Computed values

Ta4Nb3W3 [No. 38]; r²SCAN (remark: doubtful); excess enthalpy over a mechanical mixture of I4/mmm Ta2W3 and I4/mmm Ta2Nb3 14.62 meV atom⁻¹